Simulation summary

formula	space group	case	functional	result
La₃CdAlS₇	#173	neutral Al self-interstitial, 24-atom host supercell, chemical potentials taken from the elemental phases	PBEsol	defect formation enthalpy ΔHf 2.20 eV
Sc14Hf14Ir19Pd2	P-1	middle pair	HSE06	density of states N(E) averaged over approximately EF ± 0.4 eV 0.243 states/eV per atom
KMg2Cd2As3	R-3m	neutral K vacancy, 32-atom cell	r2SCAN	average displacement of first-nearest-neighbor atoms away from the defect site -0.026 Å; maximum change in position of a host atom 0.094 Å
TaV₂Co₅	#139	-	MACE-MPA-0 (machine-learned potential)	formation enthalpy -0.16 eV atom⁻¹
Y2ZnIn	Fm-3m	(110) surface, 10.3 Å film	TM	work function 3.73 eV
B-type Sc2O3	C2/m	Na substituting for Sc (site 3 of 3), 1 in 12	PBEsol	substitutional energy 8.96 eV
Hf2VRh5	Pbam	-	HISS	density of states N(E) averaged over approximately EF ± 0.4 eV 0.405 states/eV per atom
ZrCoCu₄	#216	-	PBEsol	density of states N(E) averaged over approximately EF ± 0.4 eV 0.889 states/eV per atom; near-EF spin polarization -35.79 %; maximum atom-resolved spin moment 0.745 Bohr magnetons
BiSAt	P21/m	-	mTASK	calculated max. energy gap near EF 2.399 eV; calculated gap between the highest occupied and lowest unoccupied levels 2.399 eV
CaZrIr₂Al(100) slab	#119	d_slab = 6.3 Å	PBEsol	work function 3.80 eV
ZnSeF	C2	(100) surface, 17.0 Å film	HSEsol	ionization energy 6.33 eV
HfTiNb₂Ge₂(100) slab	#107	d_slab = 3.8 Å	r2SCAN	density of states N(E) averaged over approximately EF ± 0.2 eV 1.240 states/eV per atom